First-principles data

crystal & system & method & remark & r(Br···H) of the scissile bond in the transition structure [Å] & imaginary frequency of the transition state (magnitude, rigid slab) [cm-1] & net Bader charge on the adsorbate in the activated complex [e] & ΔZPE‡ (forward) [eV] \\
\hline
the reaction HBr* → Br* + H* on Al-terminated Al3Ta(110) precovered with 7.2 Br per nm² & 1.4 nm² cell & rev-vdW-DF2 & the layer has a lower arrangement that the search missed; the surface itself rearranges; may include a further rebuilding of the surface; the saddle is mainly another motion than the bond's breaking & 1.50 & 166 & -0.12 & -0.03 \\